Calculated properties

Q: What does harmonic transition-state theory on optB88-vdW//rev-vdW-DF2 give for the reaction Al(CH3CH(CH2)CH3)3* → Al(CH3CH(CH2)CH3)2* + CH3CH(CH2)CH3* on Al-terminated θ-CuAl2(001) precovered with 1.1 iPr-amd per nm² (1.83 nm² cell, iPr-amd: N,N'-diisopropylacetamidinate) (remark: the same calculation in rev-vdW-DF2 missed its lab check on clean surfaces' barriers; an adsorbed state may be short-lived; the layer rearranges into a higher form than its reference, and a lower one may exist; the barrier may be far too high, as the top wasn't joined to the reactant; no saddle, as the path falls straight to the products; may be too fast, as any rise to the separated fragments isn't counted)?
A: The log10 of the forward rate constant in s⁻¹ (200 °C) is 4.0, the log10 of the forward rate constant in s⁻¹ (300 °C) is 5.2 and the log10 of the forward rate constant in s⁻¹ (400 °C) is 6.0.

Task: estimate the harmonic transition-state theory on r2SCAN+rVV10//rev-vdW-DF2 result for the reaction SiF2N(CH3)2* → SiFN(CH3)2* + F* on Co/Si-terminated CoSi2(110) (remark: the same calculation in rev-vdW-DF2 missed its lab check on barriers).
Answer: log10 of the forward rate constant in s⁻¹ (200 °C) 5.4, log10 of the forward rate constant in s⁻¹ (300 °C) 6.8 and log10 of the forward rate constant in s⁻¹ (400 °C) 7.8